DFT results

Q: What does evGW@r²SCAN give for SiSn (space group P-3m1) (ε = +2% along [11-20], all other strain components zero) (remark: doubtful)?
A: The calculated band gap is 0.63 eV.

Task: estimate the r²SCANh result for KRbS5 (space group Cm).
Answer: calculated band gap 2.22 eV